Computed values

Calculations on LiAgF₂ in #166 (uniaxially strained by -2% along [11̄00]) with PBE+D3(BJ) (remark: doubtful) yield a directionally averaged hole effective mass (harmonic mean) of 1.116 m_0.